We ran r²SCAN+rVV10 on an O atom (bonded to Mo) of intact adsorbed MoO2Cl2 on hydroxylated (-111) surface of monoclinic HfO<sub>2</sub> (2.3 terminal OH/nm², 2.3 bridging OH/nm², 2.3 H<sub>2</sub>O/nm²) (at a coverage of 0.76/nm²) (remark: a bond of the surface opens) and found that its r(O-Mo) is 1.68 Å and its perpendicular height above the outermost heavy atom of the adsorbate-free substrate is 1.1 Å.